{"formula": "baddeleyite-type hafnium dioxide", "case": "Mg_Hf–N_O pair, charge +2, at a 3-fold site of O, C1 symmetry, local vibrational mode: the 2nd highest of 2, an asymmetric O-N-O stretch", "xc": "r2SCAN", "remark": "its lab check passed, but had no case like this", "change in harmonic vibrational frequency on ¹⁵N labelling of the ¹⁴N atom of the defect [cm^-1]": -15.9, "¹⁶O → ¹⁸O isotope shift of the harmonic frequency for an O atom 1.38 Å from the defect N atom [cm^-1]": -15.9}
{"formula": "clean (0001) facet of Ru", "case": "reaction [C4H11O3P]* + Ru(tmm)(CO)3 → [C4H11O3P]Ru(tmm)(CO)2* + CO (Ru(tmm)(CO)3 = tricarbonyl(trimethylenemethane)ruthenium) at a full inhibitor layer of butylphosphonic acid (bound by BuPO3H2 → PC4H10O3* + ½ H2; 5.7 per nm²), cell footprint 1.57 nm²", "xc": "optB88-vdW//r2SCAN+rVV10", "remark": "not checked against measurements; from a constrained structure, not a true saddle; the reference layer relaxed to a lower form", "saddle-point energy relative to the isolated reactants [eV]": 6.08, "activation barrier from the adsorbed state [eV]": 6.60}
{"formula": "wurtzite-structure AlN with 41.7% of its cation sites occupied by Sc", "case": "(0001)-oriented film at +3% biaxial strain, single Al28Sc20N48 special quasirandom structure", "xc": "r2SCAN+rVV10", "remark": "not checked against measurements", "cell parameter a [Å]": 3.407, "lattice constant c [Å]": 4.681}
{"formula": "amorphous Ni50Zr50 with one Zr atom replaced by Mo", "case": "averaged over the different sites", "xc": "r2SCAN", "remark": "not checked against measurements; a learned potential made the glass; only 1 site gave a value; sites were chosen for an easy hop of the host's atom", "impurity–vacancy binding energy with a neighboring V_Zr (positive values mean attraction) [eV]": -0.12, "migration barrier into a neighboring Zr vacancy [eV]": 0.94}
{"formula": "gaseous GaMe(NCO)", "case": "name: (isocyanato)(methyl)gallium", "xc": "ωB97M-V without VV10//ωB97X-D3(BJ)", "electric dipole moment [D]": 3.60}
{"formula": "adsorbate-free Cu(111) against model SiOCH (methylated a-SiO2, 2.8 Si-bound CH3 and 1.4 OH per square nanometre)", "case": "initial uptake of bis(ethylcyclopentadienyl)ruthenium after the inhibitor acetylacetone (enol) (100 Pa; a layer with a one-molecule gap in each cell wherever it stays), precursor partial pressure 10 Pa", "xc": "transition-state theory on r2SCAN+rVV10 (no better than guessing on published processes)", "remark": "this method missed its lab check on sticking probabilities; first steps on ideal surfaces, not a film's selectivity; one patch of a glass that a learned potential made; the limits are for a further step that takes 1 s or no time; the slab may have a lower form; this approach missed its lab check on selectivity; uptake on Cu(111) may be too high; uptake on SiOCH may be too high", "lower bound on log10 of the ratio of uptake rates, Cu(111) to SiOCH, at 150 °C": 6.1, "upper limit of log10 of the uptake rate on Cu(111) over that on SiOCH at 150 °C": 10.0}
{"formula": "Si(100)-(2×1), with one H on each dimer atom", "case": "surface Si atom (bonded to H and 2 Si, and to Ge of the adsorbate; level with the adsorbate-free surface's top heavy atom) beside reacted GeCl4 (split into Cl3Ge (on Si) and Cl (on Si)), coverage 0.85 per nm²", "xc": "r2SCAN ΔSCF on r2SCAN+rVV10 geometries", "remark": "its lab check passed, but had no case like this; other products may be lower", "silicon 2p3/2 ionisation energy referred to the adsorbate-free surface's vacuum level after calibration against a single measured line [eV]": 104.39, "XPS chemical shift of Si 2p3/2 from the substrate component [eV]": 0.54, "initial-state contribution to the Si 2p3/2 core-level shift relative to the substrate peak [eV]": 0.33, "relaxation contribution to the Si 2p3/2 chemical shift with respect to the substrate peak [eV]": 0.21}
{"formula": "formation of cyclo[CH2CH2CH2CH2CH]* and H* from cyclo[CH2CH2CH2CH2CH2]* on the Si termination of tetragonal MoSi2(112)", "xc": "RPBE//rev-vdW-DF2", "remark": "the reactant is unbound in this method, so this means little", "transition-state energy relative to the adsorbed reactant [eV]": 1.45}
{"formula": "CF2⁻ formation from gaseous C2F3I by electron-induced ion-pair dissociation, leaving CFI⁺", "case": "parent molecule: trifluoroiodoethylene", "xc": "ωB97M-V//ωB97X-D3(BJ)", "remark": "not checked against measurements", "reaction threshold energy from thermochemistry at 0 K [eV]": 12.87}
{"formula": "cristobalite-like germanium diselenide", "sg": "#122", "case": "W_Ge center", "xc": "r2SCAN+rVV10", "remark": "this charge state isn't settled", "nearest-neighbour W–Se distance, charge state -2 [Å]": 2.37, "displacement of W from the lattice site in charge state -2 [Å]": 0.37}
{"formula": "dissociation of adsorbed HCHO into CH2* and O* on Al-terminated Al3Ti(110)", "xc": "rev-vdW-DF2", "remark": "not checked against measurements", "reaction energy E_rxn, non-interacting separate adsorbates [eV]": -1.77}
{"formula": "the reaction AlH2(N(CH3)3)* → AlH2* + N(CH3)3* on Al-terminated RuAl(100)", "xc": "rev-vdW-DF2", "remark": "the barrier may be too low, as DFT didn't follow the whole path", "Al-N bond length in the transition state (breaking bond) [Å]": 3.21, "magnitude of the imaginary vibrational wavenumber at the saddle point, slab kept rigid [cm^-1]": 22, "net Bader charge of the adsorbate at the transition state [e]": 0.20, "E_ZPE(TS) − E_ZPE(IS) [eV]": -0.05}
{"formula": "gas-phase reaction Rh(CH2CHCHCH2)Cp → Rh(CH2CHCHCH2) + Cp", "xc": "a collision-limit estimate on ωB97M(2)//PBE0-D3(BJ) with Lindemann falloff", "remark": "not checked against measurements; far from the other functionals", "lg(k_upper / s⁻¹) at 300 °C, 100 Pa of N2": -22.3}
{"formula": "the reactant complex of the gas-phase ligand exchange WOCl4 + BH3 → WH(O)Cl3 + BH2Cl", "case": "singlet", "xc": "PW6B95-D3(BJ)//ωB97X-D3(BJ)", "remark": "not checked against measurements", "298 K enthalpy referenced to the isolated reactants [kJ mol⁻¹]": -60.3}
{"formula": "amorphous In-Ga-Zn oxide (In:Ga:Zn = 3:1:1)", "case": "O atom (of a hydroxyl; neighbours Zn at 1.99 Å (which has 4 O), In at 2.13 Å (5 O), Zn at 2.41 Å (5 O); H at 1.000 Å; 1.0 Å from the defect) at interstitial H (charge +1; as a hydroxyl; nearest metals Zn at 2.4 Å, Zn at 2.4 Å, In at 2.6 Å, Zn at 2.8 Å and Zn at 2.9 Å), 1 eV broadening, energy scale calibrated to ZnO's measured peak", "xc": "LAK with a full core hole on r2SCAN geometries", "remark": "such values missed their lab check; a learned potential made the glass", "O K-edge XANES onset energy at σ = 0.25 Mb [eV]": 532.97, "centroid energy of the O K-edge absorption spectrum between 528 and 548 eV [eV]": 539.56, "oxygen K-edge absorption peak energy (1st of 3 peaks) [eV]": 535.8, "hν at the 2nd of 3 O K-edge absorption maxima [eV]": 538.6, "E_peak (O K-edge absorption, peak 3 of 3) [eV]": 540.3}
{"formula": "the gas-phase dissociative ionization e⁻ + SnMe3(SiCl3) → SnMe2(SiCl3) + CH3⁺ + 2 e⁻", "xc": "B2GP-PLYP-D3(BJ)//ωB97X-D3(BJ)", "remark": "not checked against measurements", "reaction threshold energy from thermochemistry at 0 K [eV]": 12.64}
{"formula": "TS for the homogeneous vapor-phase exchange of ligands that converts MoO2F2 and Si2H6 into MoH(O)2F and SiH3SiH2F", "case": "singlet PES", "xc": "ωB97X-D3(BJ)", "r_Mo–F (breaking bond) [Å]": 2.11, "MBO of the breaking Mo–F bond": 0.31, "r_Si–H (breaking bond) [Å]": 1.75, "MBO of the breaking Si–H bond": 0.38, "forming Mo–H bond length [Å]": 1.80, "Mayer bond order of the forming Mo-H bond": 0.54}
{"formula": "non-crystalline In-Zn oxide of metal composition In:Zn = 2:1", "case": "Zn atom (bonded to 4 O; 2.22 Å from the defect) at an O vacancy (charge 0; the missing O was bonded to 2 In and 2 Zn; nearest metals In at 1.7 Å, Zn at 2.2 Å, In at 2.4 Å, Zn at 2.6 Å and Zn at 3.3 Å)", "xc": "HSE06 on r2SCAN geometries", "remark": "such values missed their lab check; a learned potential made the glass", "⁶⁷Zn NMR quadrupolar coupling parameter C_Q [MHz]": 17.3}
{"formula": "the gas-phase dissociative ionization e⁻ + MoOClI → MoClI⁺ + O + 2 e⁻", "xc": "PBE0-D3(BJ)//ωB97X-D3(BJ)", "remark": "not checked against measurements", "reaction threshold energy from thermochemistry at 0 K [eV]": 14.76}
{"formula": "1,3-butadiene adsorbed on α-cristobalite SiO2(101) with 4.9 single silanols per nm²", "case": "coverage 0.61 per nm², intact", "xc": "rev-vdW-DF2//r2SCAN+rVV10", "remark": "the same calculation in r2SCAN+rVV10 missed its lab check", "adsorption energy (negative if bound) [eV]": -0.42}
{"formula": "two-atom system of uncharged He and Sc in free space", "case": "lowest-energy electronic state found", "xc": "scalar-relativistic r2SCAN", "HOMO eigenvalue at an interatomic distance of 0.05 Å [eV]": -3.31, "HOMO eigenvalue at an interatomic distance of 0.07 Å [eV]": -3.65, "HOMO eigenvalue at an interatomic distance of 0.1 Å [eV]": -3.52, "HOMO eigenvalue at an interatomic distance of 0.125 Å [eV]": -3.28, "HOMO eigenvalue at an interatomic distance of 0.15 Å [eV]": -3.39, "HOMO eigenvalue at an interatomic distance of 0.2 Å [eV]": -3.34}
{"formula": "4H-SiC (P63mc) with N on 2.08% of the Si sites (1.0×10²¹ cm⁻³)", "case": "periodic array of neutral dopants, site beside 4 C (hexagonal), at the undoped r2SCAN lattice, second-lowest competing form, site symmetry m", "xc": "r2SCAN", "remark": "not checked against measurements", "energy referenced to the most stable defect geometry with local symmetry 3m [eV]": -0.01, "average N nearest-neighbor distance [Å]": 1.806, "shortest bond length around N [Å]": 1.593, "longest bond length around N [Å]": 2.438, "N off-center displacement [Å]": 0.34, "total magnetic moment per dopant [Bohr magnetons]": 1}
{"formula": "gaseous CH3C(CH3)C(CH3)CH3", "case": "p = 10 Pa, p(N2) = 100 Pa", "xc": "unimolecular rate theory on ωB97M-V//PBE0-D3(BJ)", "remark": "this method missed its lab check on main-group rates; faster routes may be missing", "common logarithm of the total one-step unimolecular decomposition rate constant, in s⁻¹, at 100 °C": -24.6, "common logarithm of the total one-step unimolecular decomposition rate constant, in s⁻¹, at 200 °C": -16.7, "common logarithm of the total one-step unimolecular decomposition rate constant, in s⁻¹, at 300 °C": -11.5, "common logarithm of the total one-step unimolecular decomposition rate constant, in s⁻¹, at 400 °C": -7.9, "temperature for a total one-step unimolecular decomposition rate of 0.01 s⁻¹ [°C]": 650}
{"formula": "O-deficient site (V_O) with added N close to the a-Al2O3/a-InGa3Zn2O8 interface", "case": "within non-crystalline InGa3Zn2O8, 0.3 Å from interface no. 1", "xc": "r2SCAN", "remark": "one site in one model; a metastable level in HSE06; the glass itself may hold the carrier; the same calculation in HSE06 missed its lab check", "Fermi level above the amorphous InGa3Zn2O8 VBM at which charge states +1 and 0 have equal formation energy [eV]": 0.89}
{"formula": "MoH2Cp2 adsorbed on Mo(321)", "xc": "rev-vdW-DF2", "remark": "this method missed its lab check on binding energies", "harmonic Gibbs free energy of adsorption at 10 Pa and 200 °C [eV]": -3.38, "harmonic Gibbs free energy of adsorption at 10 Pa and 300 °C [eV]": -3.10, "harmonic Gibbs free energy of adsorption at 10 Pa and 400 °C [eV]": -2.84}
{"formula": "the reaction RhCp(CO)2* → Rh(CO)2* + (Cp)* on Rh(211)", "xc": "harmonic transition-state theory on optB88-vdW//rev-vdW-DF2", "remark": "the same calculation in rev-vdW-DF2 missed its lab check on barriers; it probably has a faster way to split; no saddle was found on the path", "common logarithm of the rate constant of the back reaction in s⁻¹ per site, at 300 °C and unit coverages": 10.8, "log10 of the reactive uptake coefficient per gas-surface collision at T = 300 °C": 0.0}
{"formula": "gas-phase reaction Pd(iPr-fmd)2 → Pd(iPr-fmd) + iPr-fmd", "case": "iPr-fmd: N,N'-diisopropylformamidinato", "xc": "a collision-limit estimate on PBE0-D3(BJ)", "remark": "not checked against measurements", "log₁₀ of the upper-bound high-pressure-limit rate coefficient in s⁻¹ at 200 °C": -13.0, "log₁₀ of the upper-bound high-pressure-limit rate coefficient in s⁻¹ at 300 °C": -6.9, "log₁₀ of the upper-bound high-pressure-limit rate coefficient in s⁻¹ at 400 °C": -2.6}
{"formula": "pristine β-Si3N4(0001)", "case": "Hf atom (bonded to 4 N, and to 3 N of the surface) of intact adsorbed Hf(NMe2)4, adsorbed at a surface density of 0.67 × 10¹⁴ per cm²", "xc": "PBEsol ΔSCF on r2SCAN+rVV10 geometries", "remark": "not checked against measurements; the surface is metastable, as it has a lower form; partly dissociated, with a bond stretched by over 18%; less sure, as electrons probably drifted into a level that the hole pulls down; less sure for a transition metal in a compound", "change in hafnium 4f7/2 binding energy from Hf bound to 4 N in tetrakis(dimethylamino)hafnium gas [eV]": 1.82}
{"formula": "Cl transfer to the surface, SiCl3OC(CH3)(CHC(CH3)(O))* → SiCl2OC(CH3)(CHC(CH3)(O))* + Cl*, on Ni/Si-terminated NiSi(111)", "xc": "optB88-vdW//rev-vdW-DF2", "remark": "the same calculation in rev-vdW-DF2 missed its lab check; a lower, chelated state may have been missed; the saddle is mainly another motion than the bond's breaking", "transition-state energy relative to the adsorbed reactant [eV]": 1.03}
{"formula": "HfO2 in the polar orthorhombic Pca2_1 structure with Y replacing 6.25% and Gd replacing 6.25% of the cations, charge-balanced by vacancies on 3.12% of the O sites", "case": "fully relaxed (zero stress), one Hf28Y2Gd2O62 SQS realization, single ferroelectric domain, Voigt axes 1 ∥ long lattice vector and 3 ∥ P counted from fluorite", "xc": "PBEsol", "remark": "not checked against measurements", "stiffness tensor element c44 [GPa]": 74, "stiffness tensor element c55 [GPa]": 60, "stiffness tensor element c66 [GPa]": 100}
{"formula": "H-terminated Si(001)-(2×1) except at the reaction site", "case": "reaction SbH3(g) → SbH2* + H* (dissociative adsorption) at the two atoms of one dimer (bare Ge and bare Ge), cell cross-section 2.36 nm² parallel to the surface", "xc": "HSE06-D3(BJ)//r2SCAN+rVV10 with a ωB97M-V cluster correction", "remark": "r2SCAN+rVV10 missed its lab check on barriers", "activation energy from the adsorbed state [eV]": 0.74, "energy of the transition state above the separated reactants [eV]": -0.15, "reverse barrier height Eb,rev [eV]": 2.18}
{"formula": "pre-reactive complex for gas-phase ligand exchange between AlH(CH3)2 and Al(C2H5)3 to form AlH(C2H5)(CH3) and Al(C2H5)2(CH3)", "case": "in the singlet electronic state", "xc": "ωB97X-D3(BJ)", "Al–C distance for the longer bond formed in the reaction [Å]": 3.82, "Mayer bond order of the longer Al-C bond formed in the reaction": 0.00}